First-principles data

r2SCAN+rVV10 predicts that CsSbS2(100) in P21/c (outermost layer Cs, subsurface S, from the bulk band edges) has an ionization potential (IP) of 4.25 eV.